Calculations on PtAg2Br5 (Cmcm) with r²SCAN+rVV10 yield a distance between the nearest platinum and bromine atoms of 2.45 Å and a distance between the nearest silver and bromine atoms of 2.72 Å. Calculations on Sc2CSb (R-3m) with r2SCAN meta-GGA yield a distance between the nearest scandium and carbon atoms of 2.31 Å and a distance between the nearest scandium and antimony atoms of 3.09 Å. With r2SCAN meta-GGA, we obtain for In3Rh3Mg (R-3m) a distance between the nearest rhodium and indium atoms of 2.73 Å and a distance between the nearest magnesium and rhodium atoms of 2.74 Å. With r2SCAN meta-GGA, we obtain for Y6FeIn2 (P-62m) a distance between the nearest yttrium and iron atoms of 2.85 Å and a distance between the nearest yttrium and indium atoms of 3.28 Å.